Computed values

GaP, interstitial Pt / HSE (remark: a lower state may be missing; spin-orbit coupling matters here, and is left out; less sure for a partly filled d or f shell; this method missed its lab check) / transition level above valence band (+1/0) 0.38 eV / transition level below conduction band (+1/0) 1.88 eV
4H-SiC in P6_3mc, no. 186, H-C pair (H(i)–C(i)), net magnetization 1 μB (q = 0), 0 μB (q = -1), metastable geometry for q = -1 / HISS (remark: this method missed its lab check) / transition level above valence band (0/-1) 3.13 eV / transition level below conduction band (0/-1) 0.55 eV
vacancy of Pt beside an adatom of H in free-standing monolayer 1T-PtSe2 / r²SCAN+rVV10 (remark: depends on the cell's size; the same atoms are lower as another defect; such values missed their lab check) / transition level above valence band (0/-1) 1.29 eV / transition level below conduction band (0/-1) 0.28 eV / transition level relative to the vacuum level (0/-1) -4.66 eV
GaAl3P4 in P-43m, no. 215, interstitial Li, chemically ordered alloy / HSE06 + a hydrogenic model with r²SCAN's band mass (remark: a lower state may be missing; this method missed its lab check) / transition level above valence band (+1/0) 2.16 eV / transition level below conduction band (+1/0) 0.15 eV